Si2H6* + F* → SiH3SiH2* + HF* on Mo(110) (7.1 F/nm² precoverage), surface cell area 1.12 nm²; optB88-vdW//rev-vdW-DF2 (remark: not checked against measurements; the layer rearranges into a higher form than its reference, and a lower one may exist; an adsorbate has partly split; an adsorbed state may be short-lived; it may split as it lands); ΔrE for separately adsorbed species: 0.12 eV
splitting of Ta(C2H5)I4* into TaI4* and C2H5* on the Al3Ta(110) surface with aluminum as the outermost layer; r2SCAN+rVV10//rev-vdW-DF2 (remark: this method puts whole depositions too far uphill); ΔrE for separately adsorbed species: -1.01 eV
splitting of COOH* into CO* and OH* on the CoSi2(111) surface with silicon as the outermost layer; rev-vdW-DF2 (remark: not checked against measurements); ΔrE for separately adsorbed species: -0.76 eV
amorphous SiO2 with 4.1 OH per 100 Å² of surface, reaction [C4H9O3P]H* + MoO2Cl2 → [C4H9O3P]MoO2Cl* + HCl at a full inhibitor layer of butylphosphonic acid (bound by BuPO3H2 + OH* → PC4H10O3* + H2O; 3.4 per nm²), 1.45 nm² supercell; optB88-vdW//r2SCAN+rVV10 (remark: not checked against measurements; a chelated product may be lower; one patch of a glass that a learned potential made; the slab has a lower form); energy of the adsorbed products relative to the separated reactants: -0.55 eV; energy of the separated products relative to the separated reactants: -0.39 eV
CCCCC* → CCCC* + C* on Al/Ni-terminated NiAl(110); rev-vdW-DF2 (remark: not checked against measurements); ΔrE for separately adsorbed species: 0.47 eV
mono-H-terminated Si(111), one H per top-layer Si, etch step (*Si)3SiH + Cl2(g) → (*Si)2SiHCl + *SiCl (Cl2 breaking the Si-Si back bond), 1.15 nm² surface cell; rev-vdW-DF2//r2SCAN+rVV10 (remark: not checked against measurements; a ligand bridges two atoms, which the equation doesn't show; other bonds change too); E(product) − E(separated reactants): -0.58 eV
the reaction H2* → 2 H* on Al/Sc-terminated Al3Sc(111) precovered with 13.8 Al per nm², 1.16 nm² cell; optB88-vdW//rev-vdW-DF2 (remark: not checked against measurements); ΔrE for separately adsorbed species: 0.17 eV
WCl2* + H* → WCl* + HCl* on Si-terminated tetragonal WSi2(112); RPBE//rev-vdW-DF2 (remark: this method puts whole depositions too far uphill); ΔrE for separately adsorbed species: 1.28 eV